Within PET-OMAD-S (machine-learned potential), CaMgSi (calcium magnesium silicide) (space group F-43m) is found to have a polycrystalline longitudinal sound velocity of 6.268 km/s, a polycrystalline transverse sound velocity of 3.651 km/s and a Debye temperature derived from elastic moduli of 413.0 K.

Mg1 P3 Sb1 Si2 Zn1 (space group P1) was studied in GGA-PBEsol, where its polycrystalline longitudinal sound velocity equals 5.865 km/s, its polycrystalline transverse sound velocity equals 3.213 km/s and its Debye temperature derived from elastic moduli equals 383.2 K.

Within PET-OMAD-S (machine-learned potential), Cd1 Cu4 Sc1 (space group F-43m) is found to have a polycrystalline longitudinal sound velocity of 4.948 km/s, a polycrystalline transverse sound velocity of 2.740 km/s and a Debye temperature derived from elastic moduli of 377.2 K.

Within r²SCAN, O3 Pt4 S1 (space group I-42m) is found to have a polycrystalline longitudinal sound velocity of 4.370 km/s, a polycrystalline transverse sound velocity of 1.785 km/s and a Debye temperature derived from elastic moduli of 248.3 K.